Calculated properties

With HSE06 on r²SCAN geometries, we obtain for a Ga atom (bonded to 4 O; to 5 O without the defect; 2.22 Å from the defect) at an O vacancy (charge 0; the missing O was bonded to 2 In and 2 Ga; nearest metals Ga at 1.6 Å, In at 2.1 Å, Ga at 2.2 Å, In at 2.4 Å and Ga at 3.4 Å) in amorphous In-Ga oxide (In:Ga = 2:1) (remark: such values missed their lab check; a learned potential made the glass; the structure isn't a minimum in HSE06) a quadrupole coupling C_Q of ⁷¹Ga of 36.8 MHz.

With PBEsol ΔSCF on HSE06 geometries, we obtain for an O atom (bonded to 1 Zn at 1.94 Å, 1 Ga at 1.99 Å and 1 In at 2.10 Å; 2.8 Å from the defect's centre; 6.6 Å into the amorphous InGaZnO4 from the other interface) at an O vacancy with added 2 H (charge +4; 6.3 Å into the amorphous InGaZnO4 from the interface) in a stack of a-Al$_2$O$_3$/a-InGaZnO$_4$ stack (remark: atoms' shifts narrowly missed their lab check; one small model of the interface; includes a wider rearrangement of the stack; an unsure alignment; the passivant doesn't stay bonded at the defect) a core-level O 1s binding-energy shift (relative to the mean line inside the amorphous InGaZnO4 without the defect) of 0.70 eV, an initial-state part of the O 1s shift (relative to the mean line inside the amorphous InGaZnO4 without the defect) of 0.80 eV and a final-state (screening) part of the O 1s shift (relative to the mean line inside the amorphous InGaZnO4 without the defect) of -0.10 eV.

With r2SCAN, we obtain for an O atom (neighbours Ga at 1.84 Å (which has 3 O), Ga at 1.94 Å (5 O), Zn at 2.12 Å (4 O); 2.99 Å from the defect) at an O vacancy (charge +1; the missing O was bonded to 3 Ga and 1 Zn; nearest metals Ga at 1.7 Å, Ga at 1.9 Å, Ga at 2.3 Å, Zn at 2.4 Å and Ga at 3.1 Å) in amorphous Ga-Zn-O with Ga:Zn = 1:2 (remark: a learned potential made the glass; this form is never the stable one in HSE06) a net s spin on the atom (in its PAW sphere) of 0.003 electrons and a net p spin on the atom (in its PAW sphere) of 0.053 electrons.

With r²SCAN-D4/SMD//B3LYP-D4 with no outer waters, we obtain for the aqueous conversion of [Ce(C10H12N2O8)(OH)]²⁻ (roughly pentagonal bipyramidal, doublet, ligand bound by 2 amine N and 4 carboxyl O) to [Ce(C10H12N2O8)(OH)(H2O)]²⁻ (dodecahedral, doublet, ligand bound by 2 amine N and 4 carboxyl O) (balanced by liquid water; ligand, in any protonation state: ethylenediaminetetraacetate) (remark: not checked against measurements; Ce's f orbital was held fixed, which can move it by several kJ/mol) a standard Gibbs energy change at 25 °C of 7.1 kJ/mol.

Calculations on the reaction Ti(CH3)2Cp2* → Ti(CH3)2(Cp)* + (Cp)* on Si/Ti-terminated C54-TiSi2(131) (axes a < b < c) with r²SCAN+rVV10//rev-vdW-DF2 (remark: the same calculation in rev-vdW-DF2 missed its lab check; only an estimate, as no saddle converged) yield an activation barrier from the adsorbed reactant of 1.24 eV and an energy of the transition state relative to the gas-phase reactant of -0.76 eV.

With r²SCAN+rVV10, we obtain for a rearranged form of fluorinated α-Al2O3(1-102), with terminal F and bridging F, after replacing 3.3 O per nm² by 2 F each (1.22 nm² supercell) (remark: a rebuilt layer, which a real surface needn't reach) a mean Bader charge (added F bonded to 2 Al) of -0.90 e and a mean F-Al bond length (added F bonded to 2 Al) of 1.829 Å.

With r²SCAN+rVV10, we obtain for a C atom (in C7H12NOZr; bonded to H, 2 C and Zr; one of 5 alike) of the adsorbed product of the step O-Zr(C5H5)(NMe2)2* + H2O → O-Zr(C5H5)(NMe2)(OH)* + HNMe2 (earlier: ZrCp(NMe2)3 binds at O-H and loses NMe2 as HNMe2) on amorphous Ta$_2$O$_5$ with 4.7 OH groups/nm² (θ = 0.79 nm⁻²) (remark: one small patch, and a learned potential made the glass; the surface is metastable, as it has a lower form; the product may have lower forms) a bond length C-H of 1.08 Å, a shortest bond length C-C of 1.41 Å, a longest bond length C-C of 1.42 Å, a bond length C-Zr of 2.51 Å and a height above the adsorbate-free surface's top heavy atom of 1.6 Å.

With r2SCAN, we obtain for a Zn atom (bonded to 4 O at 1.94 to 2.04 Å) in amorphous 2:1:3 indium-gallium-zinc oxide (pristine, quenched model 4) (remark: such values missed their lab check; a learned potential made the glass) a quadrupole coupling C_Q of ⁶⁷Zn of -21.2 MHz and a field-gradient asymmetry η of 0.45.

With HSE06 (relaxed in HSE06) + transition-state theory with r²SCAN prefactors, we obtain for H_i in a-Sn-Zn-O (Sn:Zn = 1:1) (155-atom model no. 3) (remark: a learned potential made the glass; the activation energy is too high, to judge by measurements on In-Ga-Zn oxides) a log10 of the defect's diffusivity in cm²/s (charge +1, at 100 °C) of -16.2, a log10 of the defect's diffusivity in cm²/s (charge +1, at 200 °C) of -13.2, a log10 of the defect's diffusivity in cm²/s (charge +1, at 300 °C) of -11.3 and a log10 of the defect's diffusivity in cm²/s (charge +1, at 400 °C) of -10.0.

Calculations on a Zn atom (bonded to 5 O; 3.00 Å from the defect) at interstitial H (charge -1; as H on metal; nearest metals Zn at 1.7 Å, Zn at 1.8 Å, Zn at 2.8 Å, Zn at 3.0 Å and In at 3.0 Å) in amorphous 1:1:2 indium-gallium-zinc oxide with r2SCAN (remark: not checked against measurements; a learned potential made the glass; usually not the lowest form at this charge; without the cell's charged background, about 0.2 eV higher per unit of positive charge; with the core hole its sign may differ) yield an initial-state Zn 1s binding-energy shift (relative to its element's mean in the defect-free film) of -0.09 eV and an initial-state Zn 1s binding-energy shift (relative to the same atom without the defect) of -0.01 eV.

Calculations on ruthenium metal (space group Fm-3m, #225) (under equibiaxial tensile strain in the (100) plane, relaxed along the normal) with r2SCAN (remark: run without spin, though a magnetic state lies lower at the highest stress; past the first instability in r2SCAN) yield a volume change (at 6% biaxial strain) of 6.7 %, a volume change (at 8% biaxial strain) of 8.9 %, a volume change (at 10% biaxial strain) of 10.7 %, a volume change (at 11.3% biaxial strain) of 11.5 %, a volume change (at 12% biaxial strain) of 11.8 % and a volume change (at 12.5% biaxial strain) of 11.8 %.

Calculations on a-Al-Sn-Zn-O (Al:Sn:Zn = 1:2:4) containing an H_i defect (q = +1, O–H group with O–Zn = 1.99, 2.15, 2.16 Å and H···O = 2.35 Å to the next O) with r2SCAN (remark: a learned potential made the glass; this method's wavenumbers just missed their lab check) yield a harmonic O-H stretch wavenumber of 3707 cm-1, a O-H bond length of 0.967 Å and a Bader charge of H of 0.57 e.

With rev-vdW-DF2, we obtain for the cyclo[CH$_2$CH$_2$CH$_2$CH$_2$CHCH]* → cyclo[CH$_2$CH$_2$CH$_2$CHCHCH]* + H* step on tetragonal MoSi$_2$(110) (Mo/Si termination) (remark: this method missed its lab check) an activation barrier from the adsorbed reactant of 0.73 eV and an energy of the transition state relative to the gas-phase reactant of -0.63 eV.

Calculations on hafnium-doped 2H-MoSe$_2$ (P63/mmc) at a doping level of 6.7×10²⁰ atoms/cm³ (4.17% Mo-site substitution) (bulk layered structure, periodically repeated neutral impurities, r2SCAN+rVV10 lattice of the pure host, spin-orbit coupling not included) with r²SCAN on r²SCAN+rVV10 geometries (remark: the same calculation in HSE06 missed its lab check) yield a calculated change in the band gap (undoped host with as many holes in jellium) of 0.014 eV.

With DD-r²SCAN + one-dimensional multiphonon theory with HSE06 coupling, we obtain for W on Hf's site in HfO2 (space group Pca21) (net spin 1 μB at charge +1 and 2 μB at charge 0) (remark: other routes probably dominate; such values missed their lab check badly, and real capture can be far faster) a direct multiphonon capture cross-section at 300 K (electron capture at charge +1) of 4.4e-24 cm².

With r²SCAN+rVV10, we obtain for zinc blende Al0.67Sc0.33N with Si on 8.33% of the cation sites and C on 8.33% of the anion sites (stress-free, one quasi-random Al28Sc16Si4C4N44 cell) an effective coordination number of Al of 4.0, a mean bond length of Al of 1.917 Å, an effective coordination number of Sc of 4.0, a mean bond length of Sc of 2.078 Å, an effective coordination number of Si of 4.0 and a mean bond length of Si of 1.827 Å.

Calculations on Co on La's site in hexagonal La2O3 (space group P-3m1) (net spin 4 μB at charge 0 and 3 μB at charge -1) with r²SCAN + one-dimensional multiphonon theory with HSE06 coupling (remark: depends on where the coupling is taken; such values missed their lab check badly, and real capture can be far faster) yield a direct multiphonon capture cross-section at 300 K (electron capture at charge 0) of 5.4e-20 cm².

Calculations on the reaction OH* → H* + O* on Ni/Si-terminated NiSi(111) precovered with 13.0 O per nm² (1.16 nm² cell) with harmonic transition-state theory on RPBE//rev-vdW-DF2 (remark: the surface itself rearranges; the layer rearranges into a lower form than its reference; an adsorbed state may be short-lived; the layer has a lower arrangement that the search missed; may include a further rebuilding of the surface; may be too fast, as any rise to the separated fragments isn't counted) yield a log10 of the backward rate constant in s⁻¹ (300 °C, per site at unit coverages) of 5.0.

Calculations on the OCHCH$_2$CO* + O* → OCCH$_2$CO* + OH* step on the (100) surface of Ir with harmonic transition-state theory on rev-vdW-DF2 (remark: this method missed its lab check on barriers) yield a log10 of the forward rate constant in s⁻¹ (200 °C, per site at unit coverages) of 7.6, a log10 of the forward rate constant in s⁻¹ (300 °C, per site at unit coverages) of 8.5, a log10 of the forward rate constant in s⁻¹ (400 °C, per site at unit coverages) of 9.1 and a log10 of the backward rate constant in s⁻¹ (300 °C, per site at unit coverages) of 3.5.

Calculations on an In atom (bonded to 5 O; 3.90 Å from the defect) at an O vacancy holding two H (charge 0; as two H on metals; the missing O was bonded to 2 In and 1 Ga; nearest metals In at 1.8 Å, Ga at 2.0 Å, In at 2.9 Å, Zn at 3.1 Å and In at 3.3 Å) in amorphous 3:1:1 indium-gallium-zinc oxide with r2SCAN (remark: such values missed their lab check, which had only other elements; a learned potential made the glass; includes a lasting rearrangement of the glass) yield a quadrupole coupling C_Q of ¹¹⁵In of -259 MHz and a field-gradient asymmetry η of 0.60.

Calculations on Pt$_{\mathrm{Si}}$ in β-silicon carbide (spin magnetic moments of 2 and 3 μB in charge states 0 and -1, respectively) with DD-r²SCAN (remark: the spin is unsure; the carrier changes its orbital on the way; from an extrapolated curve; such barriers missed their lab check, and real ones can be far lower) yield a classical capture barrier from the configuration-coordinate curves (hole capture at charge -1) of 2.32 eV.

Calculations on C on Si's site next to Sb on Si's site in diamond cubic Si (space group Fd-3m) (net spin 0 μB at charge +1 and 1 μB at charge 0) with r2SCAN (remark: the pair isn't bound at some charges; from an extrapolated curve; such barriers missed their lab check, and real ones can be far lower) yield a classical capture barrier from the configuration-coordinate curves (electron capture at charge +1) of 0.01 eV.

With r²SCAN ΔSCF on r²SCAN+rVV10 geometries, we obtain for a Mo atom (bonded to 6 C) of intact adsorbed Mo(CO)6 on bare Cu(100) surface (θ = 0.99 nm⁻²) (remark: not checked against measurements; at best metastable, as a reacted form is lower; less sure for a transition metal in a compound) a core-level Mo 3d5/2 binding-energy shift (relative to Mo bonded to 6 C in gaseous hexacarbonylmolybdenum, after adding the adsorbate-free surface's work function) of -1.80 eV, an initial-state part of the Mo 3d5/2 shift (relative to Mo bonded to 6 C in gaseous hexacarbonylmolybdenum, after adding the adsorbate-free surface's work function) of 0.64 eV and a final-state (screening) part of the Mo 3d5/2 shift (relative to Mo bonded to 6 C in gaseous hexacarbonylmolybdenum, after adding the adsorbate-free surface's work function) of -2.44 eV.

Calculations on layered hexagonal (held flat) GaN with Ca on 12.5% of the cation sites and Ge on 12.5% of the cation sites (stress-free, one quasi-random Ga36Ca6Ge6N48 cell) with PBEsol (remark: not checked against measurements) yield a lattice constant a of 3.406 Å and a lattice constant c of 4.630 Å.

With HSE06, we obtain for Ca on Al's site next to a vacancy of Al in wurtzite AlN (space group P63mc) (net spin 0 μB at charge 0 and 1 μB at charge -1) (remark: a lower electronic state was found; such values missed their lab check) an emission width at 0 K (electron capture at charge 0) of 0.64 eV and an emission width at 0 K (hole capture at charge -1) of 0.56 eV.

Calculations on atomic C on the Al-terminated γ-TiAl(110) surface (indices of the four-atom cell, 1.5 C atoms/nm², most stable site) with rev-vdW-DF2 yield a vibrational frequency of C in the fixed host (lowest of three modes) of 484 cm⁻¹, a vibrational frequency of C in the fixed host (middle of three modes) of 498 cm⁻¹ and a vibrational frequency of C in the fixed host (highest of three modes) of 613 cm⁻¹.

With PBEsol, we obtain for wurtzite GaN with Zn on 25% of the cation sites and Mo on 8.33% of the cation sites (stress-free, one quasi-random Ga32Zn12Mo4N48 cell, uniform polarization reversal through the layered hexagonal structure) (remark: not checked against measurements; an electronic state is unsure; a structure has almost no gap, so the k-mesh may be too coarse; a structure wasn't relaxed in its final electronic state) a switching barrier of 310.5 meV per formula unit and an energy of the reversed state relative to the start, with the dopants left in place of 15.0 meV per formula unit.

Calculations on one Ar atom in TiSi$_2$O$_6$ glass (at one cell's bottleneck, in a ring of 3 Ti, 4 Si and 7 O atoms, centred 2.19 Å from the nearest atom of the undisturbed glass, closest contact Ar to O 2.59 Å, at the transition state) with r²SCAN+rVV10 (remark: a learned potential made the glass) yield a Bader charge of Ar of 0.00 e, a largest displacement of an atom of the glass of 0.45 Å and a strain energy of the glass of 0.68 eV.

With r²SCAN+rVV10, we obtain for zb-GaN:Be,Ge with Be on 12.5% and Ge on 12.5% of cation sites (fully relaxed, single Ga$_{36}$Be$_6$Ge$_6$N$_{48}$ SQS) (remark: not checked against measurements) an energy relative to the wurtzite phase of -15.4 meV per formula unit.

With rev-vdW-DF2, we obtain for an ordered monolayer of the alkene C14H12 (Ge-H* + R-CH=CH2 → Ge-CH2CH2R*, R = biphenyl-4-yl) on dimerized Ge(100)-(2×1) with each dimer atom's dangling bond saturated by one H (2-molecule cell, 3.13 molecules/nm²) (remark: not checked against measurements) a reaction energy per molecule (from the uncoated surface and the gas, negative if favourable) of -1.79 eV and a reaction energy per area (from the uncoated surface and the gas, negative if favourable) of -5.6 eV/nm².

Calculations on the aqueous equilibrium [Rh(H2O)6]³⁺ + C2H2N3⁻ ⇌ [Rh(C2H3N3)(OH)(H2O)4]²⁺ + H2O (ligand, in any protonation state: 1,2,4-triazole) with ωB97M-V/SMD//B3LYP-D4 with 12 explicit outer waters plus a DLPNO-CCSD(T) correction found without them (remark: the same calculation in ωB97M-V/SMD missed its lab check; the method's mean absolute error on like measurements is 2.3 log units) yield a log10 of the binding constant at 25 °C of 18.9.

Calculations on a Cl atom (in AlCl2; bonded to Al; accepting an H bond from N; one of 2 alike) of the adsorbed product of the step N-H* + AlCl3 → N-AlCl2* + HCl on TiN(111), with a full layer of NH in the places of the next N (coverage 1.08 per nm²) with PBEsol ΔSCF on r²SCAN+rVV10 geometries (remark: not checked against measurements; an idealized termination; the product may have lower forms) yield a core-level Cl 2p3/2 binding-energy shift (relative to Cl bonded to Al in gaseous AlCl3, after adding the adsorbate-free surface's work function) of -4.74 eV.